r²SCAN+rVV10 gives neutral antisite Mn on the Au sublattice in MnAu2Ga in Fm-3m, No. 225 (periodic cell with 32 atoms) an electronic density of states near the Fermi level (within about 0.4 eV) of 0.357 states/eV per atom, a spin polarization near the Fermi level of -24.88 %, a net spin magnetization integrated over the cell of 37.81 μ_B and a maximum atom-resolved spin moment of 4.231 μ_B. HSE06+D3(BJ) gives Br substituting for Se in W3VS7Se in P3m1 (1 in 4) an electronic density of states near the Fermi level (within about 0.4 eV) of 0.102 states/eV per atom, a spin polarization near the Fermi level of 26.29 %, a net spin magnetization integrated over the cell of 4.909 μ_B and a maximum atom-resolved spin moment of 1.251 μ_B.